Simulation summary

| Crystal | Space group | Method | Result |
|---|---|---|---|
| ZrScGe4 | #38 | r2SCAN meta-GGA | formation energy -0.61 eV per atom |
| Au7Sb | #12 | r2SCAN meta-GGA | average interband ε₂ between 800 and 2500 nm 52 |
| C14H20N2O3 | #5 | r2SCAN+rVV10 | formation energy -0.24 eV per atom |
| GaHgNaBr4 | #12 | r2SCAN+rVV10 | Hg 5d orbital occupancy per atom 10; occupied Hg 5d band center relative to the valence band maximum -4.29 eV; Ga 4s orbital occupancy per atom 1.0; occupied Ga 4s band center relative to the valence band maximum -7.83 eV; Ga 4p orbital occupancy per atom 1.6; Br 4p orbital occupancy per atom 5.4 |
| Sc2Ag | Pnma | r2SCAN meta-GGA | ε_2 at 3 eV excluding the intraband (Drude) term 11; ε_2 at 5 eV excluding the intraband (Drude) term 3.8 |
| Ba3P2O2S6 | #164 | r2SCAN+rVV10 | minimum P–O interatomic distance 1.52 Å; minimum P–S interatomic distance 2.05 Å; minimum Ba–O interatomic distance 2.62 Å; minimum Ba–S interatomic distance 3.12 Å |
| NiAs-type IrSb | - | r2SCAN meta-GGA | worst-axis resistivity scaling figure of merit ρ_0 × λ 10.4 ×10⁻¹⁶ Ω m² |
| FeH3 | Pm-3m | r2SCAN meta-GGA | reflection dip wavelength λ_dip 490 nm; dip reflectivity R_dip 36 % |